Simulation summary

pristine Ru(0001), Hf atom (bonded to H, 6 C and 2 Cl, and to 3 Ru of the surface) of intact adsorbed HfCp2Cl2, adsorbed at an areal density of 0.99/nm² by r2SCAN+rVV10 (remark: partly dissociated, with a bond stretched by over 18%) => Δz above the uppermost heavy atom of the adsorbate-free surface 2.4 Å
rhombohedral LaAlO3 (R-3c), Ga migration by the interstitial mechanism, path: the lowest for long-range travel, charge +1 by r2SCAN (remark: rough, as the host's stress is far from linear; a rival form or path lies close; not checked against measurements) => migration volume ΔVm = ∂Em/∂P 5.0 Å^3, biaxial strain sensitivity of the activation energy for migration, (001) plane, tension positive -187 meV/%, (∂Em/∂ε)_min over orientations, uniaxial stress along [100], tension positive -121 meV/%, largest (most positive) strain coefficient of the migration energy among orientations, under uniaxial tension along [100] 82 meV/%
Ge, S-vacancy complex (V(Ge)–S(Ge)), at the measured lattice, charge -1, spin 1/2, about Cs symmetry, nucleus: Ge with 3 Ge at 2.48 to 2.53 Å, with the most spin, mean of 2 alike by r2SCAN on HSE06 geometries (remark: probably depends on the cell's size; sensitive to the k-mesh) => spin-up minus spin-down electron count in the atom's Voronoi cell 0.154 electrons
Ta2N (P-31m), Cr on Ta's site by r2SCAN (remark: not checked against measurements) => heat of solution of chromium (references: bulk Cr and bulk Ta) 1.40 eV
amorphous indium-zinc oxide (5:1 In:Zn), O atom (bonded to 4 In at 2.12 to 2.31 Å), pristine, quenched model 7 by r2SCAN (remark: such values missed their lab check; a learned potential made the glass) => electric quadrupole coupling constant C_Q of the O-17 nucleus 2.86 MHz, electric-field-gradient (EFG) asymmetry η 0.44
SiC (P63mc), interstitial Si at the threading edge (a-type) dislocation, 4H polytype, Burgers vector 1/3⟨11-20⟩, line along [0001], glide plane (1-100), lowest core structure found, one defect per 10.1 Å of line by r2SCAN (remark: this method missed its lab check in Si; may not be converged with the cell's size; a better reconstructed core would probably bind less; may include the metastable core's own relaxation) => defect–dislocation binding energy at EF = EV + 0.69 eV, positive for attraction 9.79 eV, defect–dislocation binding energy at EF = EV + 1.38 eV, positive for attraction 10.83 eV
HfF4(100), reaction Hf(NH2)* + F* + NH3(g) → Hf(NH2)2* + HF(g) at a top Hf atom (originally bonded to 6 F), 1.52 nm² cell by RPBE//r2SCAN+rVV10 (remark: not checked against measurements) => ΔE_uptake of the ligand 0.95 eV
amorphous mixed oxide of indium, gallium and zinc in the atomic proportions 2:1:3, O atom (neighbours Ga at 1.91 Å (which has 4 O), Zn at 1.96 Å (4 O), Zn at 2.04 Å (4 O), Zn at 2.07 Å (4 O); 2.21 Å from the defect) at an O vacancy (charge +2; the missing O was bonded to 2 Ga and 2 Zn; nearest metals Ga at 2.1 Å, Zn at 2.2 Å, Zn at 2.4 Å, Ga at 2.4 Å and Zn at 3.2 Å) by r2SCAN with half a core hole (remark: such values missed their lab check; a learned potential made the glass) => oxygen K-edge absorption threshold shift ΔE relative to the same atom in the absence of the defect 0.16 eV, centre-of-gravity shift of the O K-edge absorption spectrum with respect to the same atom in the defect-free cell 0.11 eV
amorphous In-Ga-Zn oxide (In:Ga:Zn = 1:3:6), Ga atom (with a share of the trapped electrons; neighbours O at 1.88, 1.91 and 1.92 Å; nearest metal Zn at 2.56 Å; 1.56 Å from the defect) at an O vacancy (charge 0; the missing O was bonded to 1 Ga and 3 Zn; nearest metals Zn at 1.4 Å, Ga at 1.6 Å, Zn at 2.4 Å, Zn at 2.6 Å and Zn at 3.3 Å) by LAK on r2SCAN geometries (remark: such values missed their lab check; a learned potential made the glass; includes a lasting rearrangement of the glass) => ⁷¹Ga QCC (C_Q) -20.3 MHz, electric-field-gradient (EFG) asymmetry η 0.27
an O vacancy with added N near the interface of amorphous La2O3 on amorphous SiO2, 0.5 Å into the amorphous La2O3 from interface 1 by HSE06 (remark: one site in one model) => total spin magnetization in charge state +2 1 μB, minimum bond length at the N atom (N–O bond), charge state +2 1.333 Å, IAO charge of the N atom, charge state +2 -0.41 e, peak single-atom spin from Hirshfeld population analysis, on N, in the +2 charge state 0.52 μB
wet-etch step in which H3PO4 in water breaks the Al-Sb bond of the AlSb cluster model Al(OH)2(H2O)-SbH2, +3 explicit H₂O, c(etchant) = 1 mol/L, metal first coordinates the entering group, alternative to the most favorable path found by r2SCAN-D4/SMD//B3LYP-D4 (remark: this method missed its lab check; the metal has fewer neighbors than in many solids, so may react far more easily than its film; the metal may hold too few waters; ωB97M-V's barriers on metals are below measured ones) => activation free energy at 25 °C (largest rise from the reactants or any earlier minimum) 45.9 kJ mol⁻¹
clean NiSi(010) slab (Miller indices referred to the Pnma cell with b shortest), C atom (bonded to N and 3 C) of intact adsorbed tBuNH2, adsorbed at an areal density of 0.89/nm² by RPBE ΔSCF on r2SCAN+rVV10 geometries (remark: its lab check passed, but had no case like this; the thin slab distorts; the surface is metastable, as it has a lower form; the hole is probably overscreened in this small cell) => C 1s BE (vs. EF, one-point calibration to experiment) 287.01 eV
amorphous gallium-zinc oxide (1:5 Ga:Zn), O atom (bonded to 4 Zn; 3.07 Å from the defect) at an O vacancy holding one H (charge +1; as H on metal; the missing O was bonded to 1 Ga and 2 Zn; nearest metals Ga at 1.7 Å, Zn at 1.9 Å, Zn at 2.1 Å, Ga at 3.2 Å and Zn at 3.2 Å) by LAK on r2SCAN geometries (remark: such values missed their lab check; a learned potential made the glass) => electric quadrupole coupling constant C_Q of the O-17 nucleus -1.96 MHz
OH adsorbed on fluorinated MgO(111), with 13.1 bridging F per nm², coverage 1.09 per nm², intact by r2SCAN+rVV10 => E_def(surface) 0.01 eV, deformation energy of the adsorbate 0.00 eV, interaction energy (E_int) of the distorted fragments, adsorbate and surface -0.14 eV, E_ads,nl (nonlocal dispersion part of the adsorption energy) -0.06 eV, zero-point vibrational energy difference upon adsorption 0.04 eV, highest harmonic ν̃ of the adsorbate 3692 cm⁻¹
platinum in place of an titanium atom in amorphous Ti42Si8N50, averaged over sites by RPBE on r2SCAN geometries (remark: not checked against measurements; a learned potential made the glass; some hops don't start from their lowest state; sites were chosen for an easy hop of the host's atom) => Em into a neighbouring V_Ti 0.82 eV
gaseous GaH(PH3), name: hydrido(phosphine)gallium by binary-encounter-Bethe (BEB) theory on G0W0 levels//ωB97X-D3(BJ) (remark: not checked against measurements) => electron energy E_max at peak ionization cross section 58 eV
bixbyite O3Y2, complex formed by O-site N and Y-site Ge (N(O)–Ge(Y)), charge +1, C1 symmetry, local vibrational mode: the 3rd highest of 4 by RPBE at r2SCAN's lattice (remark: its lab check passed, but had no case like this; may lie within the host's longitudinal optical band) => harmonic vibrational frequency 621 cm⁻¹
zircon-type HfO4Si, complex formed by the O vacancy and Hf-site La (V(O)–La(Hf)), charge +2, spin 1/2, about C1 symmetry, nucleus: Hf with 8 O at 2.04 to 2.29 Å, 2.1 Å from the atom with the most spin by HSE06 (remark: the defect's images may have set the spin's place; the isotropic part lacks core polarization) => smallest-magnitude principal value of the ¹⁷⁷Hf hyperfine tensor -17.0 MHz, ¹⁷⁷Hf A-tensor eigenvalue of intermediate magnitude -17.9 MHz, largest-magnitude principal value of the ¹⁷⁷Hf hyperfine tensor -19.3 MHz
interstitial Cu in amorphous HfO2, q = +1, mean over supercells by r2SCAN (remark: not checked against measurements; a learned potential made the glass; a lower path may be missing) => diffusion barrier for 10 Å of travel starting at the global-minimum site 2.11 eV
the aqueous oxidation of the In-N bond of InCl2(H2O)-NH2 (a cluster model of InN) by Br2, 3 further explicit waters, etchant at 1 mol/L, multistep oxidation by r2SCAN-D4/SMD//B3LYP-D4 (remark: this method missed its lab check; includes the metal's uptake of water; the metal may hold too few waters) => Gibbs energy change ΔG for forming the prereaction complex from the separated reactants at 25 °C 1.2 kJ mol⁻¹, Gibbs energy of the first intermediate relative to the separated reactants, with the bond whole and no new group other than water on the metal, 25 °C -13.8 kJ mol⁻¹, G(INT2) − G(separated reactants), bond intact, oxidant split, no new ligand other than H2O on the metal, 25 °C -18.5 kJ mol⁻¹, G_rel of the 3rd TS (In-Br bond-forming step, T = 25 °C, zero at separated reactants) 7.7 kJ mol⁻¹, Gibbs energy of the third intermediate relative to the separated reactants (with the bond whole and a new group other than water on the metal after the oxidant has split, 25 °C) -27.1 kJ/mol, ΔG(TS4) vs. separated reactants (In–N cleavage, 25 °C) 2.2 kJ mol⁻¹
Si-rich a-SiN:H with 13 at.% H (Si52N56H16 model), reaction Si-Si + H2 → Si-H + H-Si of one molecule with one Si-Si bond, at the bond with the most stable TS found by PBE0-D3(BJ) on r2SCAN+rVV10 geometries (remark: barely checked against measurements; the glass is a bond-switching model; probably about 0.2 eV too low, to judge by coupled cluster on molecules) => activation energy relative to the molecule's lowest-energy state next to the bond 1.46 eV
Si-Si scission of SiF3-SiH2PH2 by HF2⁻, aqueous phase, P:Si cluster model, 3 added explicit waters, c(etchant) = 1 mol/L, along the associative path by r2SCAN-D4/SMD//B3LYP-D4 (remark: this method missed its lab check; the change with temperature is unreliable) => log10 of the reaction rate per bond in 1/s from the Eyring equation at 80 °C with 1 M etchant 5.4
GaN, complex formed by N-site O and Ga-site Mn (O(N)–Mn(Ga)), charge 0, spin 5/2, about Cs symmetry, nucleus: Ga with 4 N at 1.92 to 1.96 Å, 3.17 Å from the atom with the most spin, mean of 2 alike by DD-PBE0 on HSE06 geometries (remark: the isotropic part lacks core polarization) => isotropic hf interaction constant a of ⁶⁹Ga 8.08 MHz, axial hyperfine coupling constant b of ⁶⁹Ga (with A∥ = a + 2b) 0.65 MHz
Al(acac)Cl2(ads) → AlCl2(ads) + acac(ads) on NiAl(100) with Al termination, acac: acetylacetonate by r2SCAN+rVV10//rev-vdW-DF2 (remark: the same calculation in rev-vdW-DF2 missed its lab check; DFT didn't follow the whole path) => energy of the activated complex relative to the reactant in the gas phase -2.82 eV
InGaZnO4 (amorphous, surface OH: 6.9 nm⁻²), band of the bend of OH bonded to Ga (mixed with the bend of OH bonded to two Zn; one mode per cell) at the reacting site before the step O-H* + O-SiH2(NEt2)* → (O)2SiH2* + HNEt2 (earlier: SiH2(NEt2)2 binds at O-H and loses NEt2 as HNEt2), 1.2 nm² surface cell by rev-vdW-DF2 (remark: such values missed their lab check in r2SCAN+rVV10; one small patch, and a learned potential made the glass) => harmonic frequency 829 cm⁻¹
amorphous mixed oxide of indium, gallium and zinc in the atomic proportions 2:3:1, In atom (neighbours O at 2.08, 2.12, 2.25 and 2.27 Å; H at 1.75 Å; nearest metal Ga at 3.28 Å; 1.75 Å from the defect) at an O vacancy with one H 2.9 Å away (charge -1; as H on metal; the missing O was bonded to 1 In and 2 Ga; the metals nearest to the vacant site are Ga at 1.4 Å, Ga at 1.6 Å, In at 2.2 Å, Ga at 2.8 Å and Ga at 3.5 Å) by HSE06 ΔSCF on r2SCAN geometries (remark: not checked against measurements; a learned potential made the glass; metals trap two of the electrons, and in HSE06 such forms are almost never as stable as charge +1; without the cell's charged background, about 0.2 eV higher per unit of positive charge) => core-electron binding energy shift ΔCEBE of In 3d from the In mean in the defect-free film -0.12 eV
monoclinic HfO2, complex formed by Hf-site Sn and O-site N (Sn(Hf)–N(O)), charge +1, on the O site with 3 Hf at 2.04 to 2.14 Å, atom: Sn with 6 O at 2.05 to 2.53 Å and 1 N at 2.11 Å, part of the defect by r2SCAN ΔSCF (remark: such values missed their lab check, which had only other elements) => Sn 3d core-level shift with respect to Sn_Hf in the 0 charge state -0.11 eV, initial-state term of ΔEB(Sn 3d) (reference: Sn on the Hf site, defect charge 0) -0.01 eV, core-hole screening contribution to the Sn 3d binding-energy shift with respect to substitutional Sn_Hf with charge 0 -0.10 eV
amorphous Al2O3 on amorphous InGaZnO4, Al atom (bonded to 3 O at 1.75 to 1.77 Å and 1 N at 1.88 Å; bonded to the added N; 1.8 Å into the amorphous Al2O3 from the interface) at an O vacancy with 2 N in place of 2 O beside it (charge +3; spin moment 1 μB; 0.5 Å into the amorphous Al2O3 from the interface) in a stack by PBEsol ΔSCF on HSE06 geometries (remark: atoms' shifts narrowly missed their lab check; one small model of the interface; includes a wider rearrangement of the stack; an unsure alignment; atoms move off their sites; the frozen core made Al's shifts 12% off in test molecules) => initial-state (IS) core-level shift ΔEIS of Al 2p, with the mean binding energy inside the defect-free amorphous Al2O3 taken as zero 0.81 eV, Al 2p CLS, screening part (ref. mean line inside defect-free a-Al2O3) -0.26 eV
second intermediate along the pathway by which H3PO4 breaks the Si–O bond of SiF3-OSi(OH)3 (a cluster representing SiO2) in water, no further explicit waters, etchant at 1 mol/L, associative path; at this point: adduct by B3LYP-D4/C-PCM => internuclear distance of the scissile Si–O bond to the leaving group 1.982 Å
ScAl (Pm-3m), antisite disorder, long-range order parameter 0.75, where 1 is ordered and 0 random, begun with parallel moments by PBEsol (remark: relaxed without spin) => ρ 3.12 g/cm³, volume change relative to the perfect crystal with the same number of lattice sites (uncertainty at least 0.5 percentage points) 1.8 %
AlN, Al-site Zn (Zn(Al)), charge +1, spin 1, about Cs symmetry, nucleus: Zn with 4 N at 1.92 to 2.15 Å, part of the defect, 2.12 Å from the atom with the most spin by PBEsol on HSE06 geometries => ⁶⁷Zn quadrupolar coupling constant CQ -35.3 MHz, spin-up minus spin-down electron count in the atom's Voronoi cell 0.116 electrons
atomic I adsorbed on Al-terminated γ-TiAl(110) precovered with 17.5 Al per nm², supercell area of 1.37 nm² by RPBE//rev-vdW-DF2 (remark: the same calculation in rev-vdW-DF2 missed its lab check on clean surfaces) => energy of adsorption (negative = exothermic) -2.50 eV, shift in adsorption energy vs. the clean surface (positive if weaker) -0.31 eV